Simulation summary

## polar o-HfO2 co-doped on the cation sublattice with Sc (12.5%) and Mo (6.25%), zero stress, one Hf26Sc4Mo2O64 special quasirandom structure (SQS)
r2SCAN+rVV10 results
mean Bader charge on Sc atoms: 2.13 e
mean Bader charge on Hf atoms: 2.73 e
mean Bader charge on Mo atoms: 2.84 e
mean Bader charge on O atoms: -1.33 e

## ZrO2 (polar orthorhombic Pca2₁) doped with Sc on 12.5% of the cation sublattice and charge-balanced by vacancies on 3.12% of O sites, (001) film, -2% epitaxial strain, one Zr28Sc4O62 SQS supercell
r2SCAN+rVV10 results
remark: the polar phase is strongly distorted
mean Bader charge on Sc atoms: 2.12 e
mean Bader charge on Zr atoms: 2.68 e
mean Bader charge on O atoms: -1.35 e

## HfO2 (polar orthorhombic Pca2₁) doped with Sc on 12.5% of the cation sublattice and charge-balanced by vacancies on 3.12% of O sites, polar-phase (001) in-plane lattice, ε∥ = 0%, this phase in its lowest-energy epitaxial orientation, single quasirandom Hf28Sc4O62 supercell
r2SCAN+rVV10 results
mean Bader charge on Sc atoms: 2.12 e
mean Bader charge on Hf atoms: 2.72 e
mean Bader charge on O atoms: -1.37 e